Simulation summary

| formula | system | method | remark | initial-state N 1s binding-energy shift from the perfect crystal (one atom 2.2 Å from the defect's centre, the lower in value of 2 sorts there) [eV] | initial-state N 1s binding-energy shift from the perfect crystal (one atom 2.2 Å from the defect's centre, the higher in value of 2 sorts there) [eV] | initial-state N 1s binding-energy shift from the perfect crystal (mean over 2 atoms 2.4 Å from the defect's centre) [eV] | initial-state N 1s binding-energy shift from the perfect crystal (one atom 3.3 Å from the defect's centre) [eV] |
|---|---|---|---|---|---|---|---|
| AlN | substitutional palladium on the aluminum site, charge -3 | r2SCAN meta-GGA | such values missed their lab check | -2.38 | -1.92 | -2.51 | -1.30 |